At the HSE06 level, TlAgBi2SnSe3S2 (space group R3m) shows a computed smallest valence-to-conduction band separation at the same k-point of 0.39 eV.
According to HSE06, Y2SnSiTe6 (space group Cmc21) has a computed band gap of 1.28 eV.
At the G0W0 from r2SCAN level, CuZn3C2 (space group P3m1) shows a G0W0 electron lifetime at 2 eV of 13.5 fs, a hot-electron inelastic mean free path at 2 eV calculated with G0W0 of 9.9 nm, a hot-electron inelastic mean free path at 5 eV calculated with G0W0 of 2.7 nm, a τh at 2 eV (G₀W₀) of 12.5 fs and a G0W0 hole inelastic mean free path at 2 eV of 8.0 nm.
According to r2SCAN, LaOBr (lanthanum oxybromide) (space group P4/nmm) has a shear modulus G of 28 GPa and an elastic modulus (E) of 68 GPa.
According to r2SCAN+rVV10, KNaCu6S4 (space group Cm) has a crystallographic density Dx of 4.72 g/cm³, an energy relative to competing phases of 32 meV per atom and a cohesive energy per atom of 3.79 eV/atom.
At the r2SCAN with the gap of HSE06, with independent particles level, AgCuSb2Se4 (space group P-1) shows a n_max at 1550 nm of 3.88.
At the HSE06 level, Ag2MgGeTe4 (space group Pc) shows a computed band gap of 1.29 eV.
According to PBEsol, Na2Zn17 (space group R-3m) has a shear modulus G of 30 GPa and an elastic modulus (E) of 78 GPa.
According to r2SCAN+rVV10, Hf2AsTe2 (space group R-3m) has a formation energy of -1.06 eV/atom.
According to r2SCAN+U, NaMoO2 (space group R-3m) has a minimum zone-centre optical phonon frequency over the two magnetic orderings of 170 cm-1 and a Γ-point spin-phonon shift of 28 cm-1.
At the r2SCAN+rVV10 level, CsLiBe2I3Cl3 (space group P1) shows a net magnetic moment μ of 0.00 μ_B/atom.
At the r2SCAN level, Ra2ThPt2Au4 (space group P-3m1) shows a formation energy of -0.83 eV/atom.
At the r2SCAN level, nickeline (nickel arsenide) shows a shear modulus G of 58 GPa and an elastic modulus (E) of 153 GPa.
At the HSE06 level, BiRuIrTeSeS (space group P21) shows a computed smallest valence-to-conduction band separation at the same k-point of 1.40 eV.
At the r2SCAN level, HfZrAl6 (space group I4/mmm) shows a net magnetic moment μ of 0.00 μ_B/atom.
According to r2SCAN+rVV10, Rb2Li2Mg3H5F5 (space group Immm) has a volume of 11.8 Å³ per atom.
At the r2SCAN level, Na2LiTaNb2O6(01-15) (space group R3m) (remark: may be polar) shows a surface energy of 1.76 J m-2.
At the r2SCAN level, TiPdPb (space group F-43m) shows a volume of 20.5 Å³ per atom.
According to r2SCAN+U, the (11-20) surface of Ni4SiO7 (space group P63) has an ionization potential (IP) of 5.93 eV.
At the r2SCAN level, Os2TiAl(212) (space group P4/mmm) shows a work function of 4.49 eV.
At the HSE06 level, LuTiTaO6 (space group Pnc2) shows a net magnetic moment μ of 0.00 μ_B/atom.
At the Slack's formula on r2SCAN+U's elastic constants level, MnGe(BO3)2 (space group R-3) shows a phonon thermal conductivity at T = 300 K (Slack model) of 13.0 W m⁻¹ K⁻¹.
At the r2SCAN level, Ba4SrO4 (space group R-3m) shows a lowest principal plasma energy of 1.33 eV, a second-highest principal plasma energy divided by the highest of 1, a solar absorptance of a flat surface of 70 %, a visible light transmission (VLT) at 200 nm film thickness of 11 %, a plasmonic quality factor −ε1/ε2 at 555 nm of 0.00 and a reflectivity R(λ = 555 nm) of 7 %.
At the r2SCAN+rVV10 level, Hg(IO3)2 (mercuric iodate) (space group P3) shows a crystallographic density Dx of 6.94 g/cm³, an energy relative to competing phases of 18 meV per atom and a cohesive energy per atom of 2.69 eV/atom.